First-principles data

r²SCAN+D3(BJ) run on S (sulphur) in P2_1/c, ε_biax = -2.4% in the (100) plane finished: first-shell S bond distance (max.) = 2.195 Å, ε_⊥ (normal to the (100) plane) = 2.759 %
r²SCAN+D3(BJ) run on PdS6Ta2 in C2/m, ε_biax = +3% in the (100) plane finished: first-shell S bond distance (max.) = 2.603 Å, ε_⊥ (normal to the (100) plane) = -1.449 %
r²SCAN+D3(BJ) run on TiSOCl6 in P-1, -3% biaxial strain in the (001) plane finished: first-shell S bond distance (max.) = 1.461 Å, ε_⊥ (normal to the (001) plane) = 2.615 %
r²SCAN+D3(BJ) run on SSeW in Pm, +0.75% [001] uniaxial strain finished: first-shell S bond distance (max.) = 2.418 Å
DFT (r2SCAN) run on La4As2SSe2 in C2/m, +2% uniaxial strain along [010] finished: first-shell S bond distance (max.) = 2.864 Å, ⟨ε_⊥⟩ = -0.299 %
HSE06+D3 run on C2N2S3 in Pnma, at 2 GPa finished: first-shell S bond distance (max.) = 2.044 Å, volumetric change = -14.60 %
r²SCAN+rVV10 run on C12H4I4Se2S4 in P-1, at 8 GPa finished: first-shell S bond distance (max.) = 1.710 Å, volumetric change = -20.00 %
r²SCAN+D3(BJ) run on S4Se4TaW3 in Imm2, ε_biax = -2.4% in the (010) plane finished: first-shell S bond distance (max.) = 2.427 Å, ε_⊥ (normal to the (010) plane) = 1.014 %
hybrid DFT (HSE06) run on Ir2SSeSn2 in Pc, ε_biax = -2.4% in the (010) plane finished: first-shell S bond distance (max.) = 2.617 Å, ε_⊥ (normal to the (010) plane) = 1.405 %
r²SCAN+D3(BJ) run on Hf2ReS3Se3 in Cm, ε_biax = -0.5% in the (001) plane finished: first-shell S bond distance (max.) = 2.603 Å, ε_⊥ (normal to the (001) plane) = 0.186 %
r²SCAN+D3(BJ) run on As5S3SbSe6 in Cm, -3% [100] uniaxial strain finished: first-shell S bond distance (max.) = 2.969 Å, ⟨ε_⊥⟩ = 1.129 %
hybrid DFT (HSE06) run on wurtzite-stannite copper cadmium germanium sulfide in Pmn2_1 finished: first-shell S bond distance (max.) = 2.560 Å
DFT (r2SCAN) run on CdHg3S2Te3Zn in Pm, ε_biax = +0.5% in the (001) plane finished: first-shell S bond distance (max.) = 2.733 Å, ε_⊥ (normal to the (001) plane) = -0.378 %
r²SCAN+D3(BJ) run on Co2S in Cmcm, under an applied pressure of 6 GPa finished: first-shell S bond distance (max.) = 2.144 Å, volumetric change = -7.106 %
r²SCAN+D3(BJ) run on S3Se5W4 in Cm, +1.5% [010] uniaxial strain finished: first-shell S bond distance (max.) = 2.418 Å, ⟨ε_⊥⟩ = -0.282 %
hybrid DFT (HSE06) run on Sr10N4SeS3 in P1, -1% biaxial strain in the (010) plane finished: first-shell S bond distance (max.) = 3.158 Å, ε_⊥ (normal to the (010) plane) = 0.535 %
rev-vdW-DF2 run on SnMoS4 in Pmma, +1.6% biaxial strain in the (010) plane finished: first-shell S bond distance (max.) = 2.731 Å, ε_⊥ (normal to the (010) plane) = -0.751 %
rVV10 run on C34H22S4 in C2/m, under an applied pressure of 1.5 GPa finished: first-shell S bond distance (max.) = 1.762 Å, volumetric change = -8.999 %
HSE06+D3 run on HfS3 (hafnium trisulfide) in Cmcm, ε_biax = +2% in the (010) plane finished: first-shell S bond distance (max.) = 2.734 Å, ε_⊥ (normal to the (010) plane) = -0.863 %
r²SCAN+rVV10 run on PbS2Sn in Amm2, ε_biax = -0.5% in the (001) plane finished: first-shell S bond distance (max.) = 2.907 Å, ε_⊥ (normal to the (001) plane) = 0.251 %
HSE06+D3 run on Ga4SSeTe2 in Pm, +2% [010] uniaxial strain finished: first-shell S bond distance (max.) = 2.418 Å, ⟨ε_⊥⟩ = -0.474 %
r²SCAN+D3(BJ) run on C6Cl4S4 in P2_1/c, +2.4% [001] uniaxial strain finished: first-shell S bond distance (max.) = 1.759 Å, ⟨ε_⊥⟩ = -1.228 %
r²SCAN+D3(BJ) run on Hg2SO4 (mercury(I) sulfate) in P2/c, -0.8% [010] uniaxial strain finished: first-shell S bond distance (max.) = 1.508 Å
r²SCAN+D3(BJ) run on Hf2NbS5Te in Cm, -1% [100] uniaxial strain finished: first-shell S bond distance (max.) = 2.543 Å, ⟨ε_⊥⟩ = 0.173 %
DFT (r2SCAN) run on Ag2HgSSnTe3 in Cm, ε_biax = -1.6% in the (010) plane finished: first-shell S bond distance (max.) = 2.744 Å, ε_⊥ (normal to the (010) plane) = 1.469 %
hybrid DFT (HSE06) run on Cs2PdS2 in Cmc2_1, ε_biax = -3.6% in the (100) plane finished: first-shell S bond distance (max.) = 2.391 Å, ε_⊥ (normal to the (100) plane) = 1.307 %
r²SCAN+D3(BJ) run on C12H12S4 in P2_1/c, under an applied pressure of 3 GPa finished: first-shell S bond distance (max.) = 1.760 Å, volumetric change = -12.36 %
HSE06+D3 run on C4H8N2S2 in C2/c, under an applied pressure of 6 GPa finished: first-shell S bond distance (max.) = 1.825 Å, volumetric change = -21.40 %
DFT (r2SCAN) run on Sn4Ge4SeSTe6 in P-1 finished: first-shell S bond distance (max.) = 3.165 Å
r²SCAN+rVV10 run on Hf3SSe3Te2 in Cm, -1.5% [010] uniaxial strain finished: first-shell S bond distance (max.) = 2.549 Å, ⟨ε_⊥⟩ = 0.286 %
DFT (r2SCAN) run on MnP-type vanadium monosulfide, ε_biax = -0.8% in the (010) plane finished: first-shell S bond distance (max.) = 2.498 Å, ε_⊥ (normal to the (010) plane) = 0.651 %
hybrid DFT (HSE06) run on AgAuS4 in P2/c, ε_biax = +2% in the (001) plane finished: first-shell S bond distance (max.) = 2.038 Å, ε_⊥ (normal to the (001) plane) = -1.249 %